| Crystal | Space group | Case | Method | Remark | Result |
|---|---|---|---|---|---|
| Sn<sub>2</sub>Ti<sub>6</sub>O | #164 | neutral O<sub>i</sub>, periodic cell with 27 atoms | DFT-PBEsol | - | electronic DOS in a window of about ±0.4 eV centered on the Fermi energy 0.868 states/eV per atom |
| La2Pd4Ge3As | P4mm | neutral La vacancy (next to 8 Ge and 8 Pd), 30-atom cell | DFT-r2SCAN | - | electronic DOS in a window of about ±0.4 eV centered on the Fermi energy 0.519 states/eV per atom |
| In<sub>5</sub>N<sub>2</sub>As<sub>3</sub> | #8 | S<sub>N</sub>, sublattice concentration 1/6 | r2SCAN+SOC | - | electronic DOS in a window of about ±0.4 eV centered on the Fermi energy 0.118 states/eV per atom |
| CrTi | #194 | - | DFT-PBEsol | - | electronic DOS in a window of about ±0.4 eV centered on the Fermi energy 1.225 states/eV per atom |
| LaBa<sub>4</sub>O<sub>5</sub> | #79 | - | vdW-DF3-opt2 | - | electronic DOS in a window of about ±0.4 eV centered on the Fermi energy 0.216 states/eV per atom |
| Ge<sub>2</sub>SbSe<sub>3</sub> | #11 | - | TM | - | electronic DOS in a window of about ±0.4 eV centered on the Fermi energy 0.217 states/eV per atom |
| Sc<sub>4</sub>CSb<sub>2</sub> | #139 | neutral Va<sub>Sc</sub> (14-fold site), periodic cell with 35 atoms | DFT-r2SCAN | - | electronic DOS in a window of about ±0.4 eV centered on the Fermi energy 0.654 states/eV per atom |
| La<sub>2</sub>MgN<sub>2</sub> | #139 | Fe<sub>Mg</sub>, sublattice concentration 1/5 | DFT-r2SCAN | - | electronic DOS in a window of about ±0.4 eV centered on the Fermi energy 0.310 states/eV per atom; DOS spin polarization near E<sub>F</sub> -7.11 %; total spin moment m<sub>s</sub> of the cell 2.881 μ_B; maximum atom-resolved spin moment 2.749 μ_B |
| Cr<sub>3</sub>Nb<sub>2</sub>Si | #194 | As<sub>Si</sub>, sublattice concentration 1/6 | mBEEF | - | electronic DOS in a window of about ±0.4 eV centered on the Fermi energy 0.558 states/eV per atom |
| Pd<sub>2</sub>PtFe | #123 | - | DFT-r2SCAN | - | electronic DOS in a window of about ±0.4 eV centered on the Fermi energy 0.750 states/eV per atom; DOS spin polarization near E<sub>F</sub> -41.08 %; maximum atom-resolved spin moment 3.514 μ_B |
| D03 GaFe<sub>3</sub> | #225 | In<sub>Fe</sub> (next to 4 Fe and 4 Ga), sublattice concentration 1/24 | optPBE-vdW | - | electronic DOS in a window of about ±0.4 eV centered on the Fermi energy 0.918 states/eV per atom; DOS spin polarization near E<sub>F</sub> -36.45 %; total spin moment m<sub>s</sub> of the cell 48.73 μ_B; maximum atom-resolved spin moment 2.409 μ_B |
| Ni<sub>6</sub>Ti<sub>5</sub>Mg | #12 | Hf<sub>Ti</sub> (site 2 of 3), sublattice concentration 1/10 | BEEF-vdW | - | electronic DOS in a window of about ±0.4 eV centered on the Fermi energy 1.044 states/eV per atom |
| CuYSi | #47 | Ga<sub>Si</sub>, sublattice concentration 1/8 | r2SCAN+D3(BJ) | - | electronic DOS in a window of about ±0.4 eV centered on the Fermi energy 0.462 states/eV per atom |
| FeSi | #221 | Sn<sub>Fe</sub>, 12.5% Sn doping | MS-B86bl | - | electronic DOS in a window of about ±0.4 eV centered on the Fermi energy 0.462 states/eV per atom; DOS spin polarization near E<sub>F</sub> 42.92 %; total spin moment m<sub>s</sub> of the cell 5.357 μ_B; maximum atom-resolved spin moment 1.022 μ_B |
| Rh<sub>7</sub>ScCa<sub>2</sub>P<sub>3</sub> | #119 | - | vdW-DF2 | - | electronic DOS in a window of about ±0.4 eV centered on the Fermi energy 0.602 states/eV per atom |
| Sn<sub>3</sub>V<sub>2</sub>S<sub>10</sub> | #12 | - | DFT (LDA) | - | electronic DOS in a window of about ±0.4 eV centered on the Fermi energy 0.433 states/eV per atom; DOS spin polarization near E<sub>F</sub> 34.44 %; maximum atom-resolved spin moment 0.804 μ_B |
| HfCuGaAl | Pmmm | neutral Cu-on-Al antisite, 32-atom cell | DFT-PBEsol | - | electronic DOS in a window of about ±0.4 eV centered on the Fermi energy 0.395 states/eV per atom |
| Ni<sub>2</sub>ZnSe<sub>4</sub> | #141 | Ga<sub>Zn</sub>, sublattice concentration 1/4 | DFT (LDA) | - | electronic DOS in a window of about ±0.4 eV centered on the Fermi energy 0.615 states/eV per atom |
| Al<sub>3</sub>NiPt | #156 | - | DFT-r2SCAN | - | electronic DOS in a window of about ±0.4 eV centered on the Fermi energy 0.214 states/eV per atom |
| ordered Sn<sub>0.1</sub>Ge<sub>0.9</sub> | #8 | - | DFT-PBEsol | - | electronic DOS in a window of about ±0.4 eV centered on the Fermi energy 0.055 states/eV per atom |
| NbZr<sub>2</sub>Se<sub>6</sub> | - | I<sub>Se</sub> (next to 1 Nb and 2 Zr) in a sheet, sublattice concentration 1/18 | MS0 | doubtful: the cells may differ in a second way, such as a distortion that only some of them made, so their differences needn't come from the stated change | electronic DOS in a window of about ±0.4 eV centered on the Fermi energy 0.416 states/eV per atom |
| Zn<sub>10</sub>Cu<sub>2</sub>Zr | #2 | Mg<sub>Zn</sub> (10-fold site), sublattice concentration 1/20 | r2SCAN+SOC | - | electronic DOS in a window of about ±0.4 eV centered on the Fermi energy 0.276 states/eV per atom |
| MgLaAg | P-62m | - | HSE12 | - | electronic DOS in a window of about ±0.4 eV centered on the Fermi energy 0.694 states/eV per atom |
| Al<sub>5</sub>RhCa | #123 | Na<sub>Ca</sub>, sublattice concentration 1/4 | DFT-HSE06 | doubtful | electronic DOS in a window of about ±0.4 eV centered on the Fermi energy 0.314 states/eV per atom |
| Y2Au3Al4Sn | P-4m2 | - | DFT-HSE06 | - | electronic DOS in a window of about ±0.4 eV centered on the Fermi energy 0.256 states/eV per atom |
| ordered Mg<sub>0.5</sub>Zn<sub>0.5</sub>La | #225 | - | MS-B86bl | - | electronic DOS in a window of about ±0.4 eV centered on the Fermi energy 0.931 states/eV per atom |
| Co<sub>35</sub>Sb | #187 | - | DFT-r2SCAN | - | electronic DOS in a window of about ±0.4 eV centered on the Fermi energy 0.821 states/eV per atom; DOS spin polarization near E<sub>F</sub> -65.86 %; maximum atom-resolved spin moment 1.868 μ_B |
| Ru<sub>2</sub>BiLaO<sub>6</sub> | #146 | neutral Va<sub>Ru</sub> (site 2 of 2), periodic cell with 30 atoms | DFT (LDA) | doubtful: the average over energy may be far from the value at the Fermi level itself, and can even change the other way | electronic DOS in a window of about ±0.4 eV centered on the Fermi energy 0.713 states/eV per atom |
| In<sub>4</sub>Ag<sub>15</sub>Au | #123 | neutral Va<sub>Ag</sub> (site 5 of 6), periodic cell with 40 atoms | DFT-PBEsol | - | electronic DOS in a window of about ±0.4 eV centered on the Fermi energy 0.306 states/eV per atom |
| AuAgLa<sub>3</sub> | #63 | - | DFT (LDA) | - | electronic DOS in a window of about ±0.4 eV centered on the Fermi energy 1.179 states/eV per atom |
| CoLa<sub>2</sub>Ba | #160 | Au<sub>Co</sub>, sublattice concentration 1/7 | DFT-PBEsol | - | electronic DOS in a window of about ±0.4 eV centered on the Fermi energy 1.148 states/eV per atom |
| TaNb2MoS8 | Pmm2 | neutral Nb interstitial, 24-atom cell | OFR2 | - | electronic DOS in a window of about ±0.4 eV centered on the Fermi energy 0.235 states/eV per atom |